[r2SCAN-D4//ωB97X-D3(BJ)] gas-phase DEA channel InH(NH2)2 + e⁻ → InH(NH2) + NH2⁻ (remark: not checked against measurements): minimum energy thermochemically required for the reaction at 0 K = 2.39 eV